Calculated properties

r2SCAN meta-GGA gives ThCoC2 [Amm2, No. 38] a ρ(300 K) for 8 nm × 8 nm wire from r2SCAN of 79.8 micro-ohm cm. r2SCAN+rVV10 gives BaB2O4 [C2] a formation energy per atom of -2.91 eV/atom. r2SCAN meta-GGA predicts that Rb2AuTl [I4/mmm, No. 139] has a transparency bandwidth above the lowest plasmon energy of 0.29 eV, a photon-energy span of the hyperbolic band of 0.00 eV, a chroma in the L*a*b* color space of 4, a L* value of 59, an a* of -4 and a color coordinate b* of 1. r2SCAN meta-GGA predicts that LiPbSn2 [P4/mmm, No. 123] has a volume of 25.7 Å3/atom.